compound	case	functional	remark	energy gained by binding 2 separate interstitial H atoms from 6.3 Å into a-In3GaZn2O8 (positive if bound), EF at the middle of the a-In3GaZn2O8 band gap [eV]	BE (positive if bound) vs. 2 separate interstitial H 6.3 Å into a-In3GaZn2O8, EF set at the a-In3GaZn2O8 CBM [eV]
indium vacancy with 2 incorporated hydrogen atoms near the interface of amorphous HfO2 on amorphous In3GaZn2O8	3.2 Å into the a-In3GaZn2O8 from interface 1	DFT-HSE06	one site in one model; not checked against measurements	0.91	2.12